Simulation summary

| Crystal | Space group | Case | Functional | Remark | Result |
|---|---|---|---|---|---|
| K2ThF6 | P-62m | O substituting for F (10-fold site), 5.56% O | B1WC | doubtful | calculated widest gap in the density of states around EF 4.115 eV |
| Cu8 Ir1 | I4/mmm | neutral interstitial carbon atom, 27-atom simulation cell, Ir-rich chemical potentials | MACE-MPA-0 (machine-learned potential) | - | E_form 1.0 eV |
| As4 Hg2 Si1 Sn1 | I-4 | lithium atom occupying a mercury lattice site (site 2 of 2), substituted fraction x = 1/8 | DFT-PBEsol | - | calculated HOMO-LUMO gap 0.000 eV |
| LaScAgGa | F-43m | (110) surface, 5.1 Å film | DFT-HSE06 | doubtful: the gap is so narrow that the bands may be crossed or inverted | calculated bandgap 0.1 eV |
| Cu1 Ni2 S4 Te2 | Cm | - | r²SCAN+D3(BJ) | - | density of states N(E) averaged over approximately EF ± 0.4 eV 0.525 states/eV per atom |
| In2 Se4 Zn1 | - | copper atom occupying a zinc lattice site in a sheet, substituted fraction x = 1/4 | DFT-r2SCAN | doubtful: the moment doesn't fit the electron count, so bands are partly filled on this k-mesh | total magnetic moment per cell 0.760 μB; largest on-site spin moment 0.228 μB |
| Fe2 Ge2 Y1 | I4/mmm | arsenic atom occupying a germanium lattice site, 10% As substitution | DFT-r2SCAN | doubtful | total magnetic moment per cell 22.06 μB |
| Mg2 Se5 Zn3 (100) surface | I-4m2 | 8.1 Å thick layer | HISS | - | valence band maximum below the vacuum level 6.9 eV |
| B3P2As | Pmm2 | Si substituting for B (site 2 of 4), 1 in 12 | DFT (LDA) | - | calculated widest gap in the density of states around EF 0.798 eV; calculated HOMO-LUMO gap 0.000 eV |
| Nb1 S2 Te2 W1 | Cm | - | PET-OMat-S (machine-learned potential) | doubtful: it includes the strain energy of another functional's geometry | formation energy per atom -0.6 eV atom⁻¹ |
| Cu1 Fe1 Zr3 | C2/m | - | DFT (LDA) | - | density of states N(E) averaged over approximately EF ± 0.2 eV 1.006 states/eV per atom |
| ZrRuIrAl | F-43m | (110) surface, 4.4 Å film | HSEsol | doubtful | workfunction 4.3 eV |